First-principles data

When F-43m 3C-SiC with 1.56% N occupancy of the C site (7.6×10²⁰ cm⁻³) (periodic array of neutral dopants, at the undoped r2SCAN lattice, no spin-orbit coupling) is calculated with HSE06 on r²SCAN geometries (remark: not checked against measurements), the Fermi level above the conduction band edge (undoped host with as many electrons in jellium) is 0.436 eV.
When 3C-SiC (F-43m) with Sb on 3.12% of the Si sites (1.5×10²¹ cm⁻³) (periodic array of neutral dopants, at the undoped r2SCAN lattice, no spin-orbit coupling) is calculated with r²SCAN (remark: not checked against measurements), the Fermi level above the conduction band edge is 0.635 eV.